DFT (r2SCAN) predicts that interstitial aluminum at the basal 30° Shockley partial with an silicon core in silicon carbide (SiC) (P6$_{3}$mc) (4H polytype, Burgers vector 1/3⟨1-100⟩, line along ⟨11-20⟩, glide plane (0001), core structure: glide set, with its core atoms paired along the line, one defect per 12.3 Å of line) has a distance from Al to its nearest atom (in the bulk, charge +3) of 1.89 Å and a Löwdin charge of Al (in the bulk, charge +3) of 0.89 e.